Computed values

We ran ωB97X-D3(BJ) on gaseous AuMe(CNMe) (name: methyl(methyl isocyanide)gold) and found that its Hirshfeld charge on the Au atom is 0.14 e, its Hirshfeld charge on the methyl ligand is -0.30 e and its Hirshfeld charge on the methyl isocyanide ligand is 0.15 e.
When gaseous AuCl(PF3)⁺ (doublet, cation of: chloro(trifluorophosphine)gold) is calculated with ωB97X-D3(BJ), the Hirshfeld charge on the Au atom is 0.35 e, the Hirshfeld charge on the Cl atom is 0.26 e, the Hirshfeld charge on the trifluorophosphine ligand is 0.39 e, the Hirshfeld spin population on the Au atom is 0.12, the Hirshfeld spin population on the Cl atom is 0.87 and the Hirshfeld spin population on the trifluorophosphine ligand is 0.01.
When gaseous AuMe2(PMe3) (name: dimethyl(trimethylphosphine)gold) is calculated with ωB97X-D3(BJ), the Hirshfeld charge on the Au atom is 0.18 e, the least positive Hirshfeld charge on one methyl ligand is -0.26 e, the most positive Hirshfeld charge on one methyl ligand is -0.16 e, the Hirshfeld charge on the trimethylphosphine ligand is 0.24 e, the Hirshfeld spin population on the Au atom is 0.41 and the lowest Hirshfeld spin population on one methyl ligand is 0.08.
When gaseous AuI⁺ (doublet, cation of: gold monoiodide) is calculated with ωB97X-D3(BJ), the Hirshfeld charge on the Au atom is 0.55 e, the Hirshfeld charge on the I atom is 0.46 e, the Hirshfeld spin population on the Au atom is 0.09 and the Hirshfeld spin population on the I atom is 0.91.
We ran ωB97X-D3(BJ) on gaseous AuMe3⁺ (doublet, cation of: trimethylgold) and found that its Hirshfeld charge on the Au atom is 0.58 e, its least positive Hirshfeld charge on one methyl ligand is 0.14 e, its most positive Hirshfeld charge on one methyl ligand is 0.15 e, its Hirshfeld spin population on the Au atom is 0.13, its lowest Hirshfeld spin population on one methyl ligand is -0.04 and its highest Hirshfeld spin population on one methyl ligand is 0.45.
We ran ωB97X-D3(BJ) on gaseous AuCl(PMe3) (name: chloro(trimethylphosphine)gold) and found that its Hirshfeld charge on the Au atom is 0.10 e, its Hirshfeld charge on the Cl atom is -0.42 e and its Hirshfeld charge on the trimethylphosphine ligand is 0.31 e.
We ran ωB97X-D3(BJ) on gaseous AuMe(C2H4)⁺ (doublet, cation of: (ethylene)(methyl)gold) and found that its Hirshfeld charge on the Au atom is 0.54 e, its Hirshfeld charge on the methyl ligand is 0.18 e, its Hirshfeld charge on the ethylene ligand is 0.28 e, its Hirshfeld spin population on the Au atom is 0.38, its Hirshfeld spin population on the methyl ligand is 0.56 and its Hirshfeld spin population on the ethylene ligand is 0.06.
When gaseous Au(PMe3) (name: (trimethylphosphine)gold) is calculated with ωB97X-D3(BJ), the Hirshfeld charge on the Au atom is -0.26 e, the Hirshfeld charge on the trimethylphosphine ligand is 0.26 e, the Hirshfeld spin population on the Au atom is 0.82 and the Hirshfeld spin population on the trimethylphosphine ligand is 0.18.
When gaseous Au(C2H4)⁺ (singlet, cation of: (ethylene)gold) is calculated with ωB97X-D3(BJ), the Hirshfeld charge on the Au atom is 0.65 e and the Hirshfeld charge on the ethylene ligand is 0.35 e.